Computed values

Y$_{4}$IrGa$_{3}$ (space group #25) was studied in DFT (r2SCAN), where its permittivity at 633 nm (ε1) equals -0.84 and its permittivity at 633 nm (ε2) equals 18.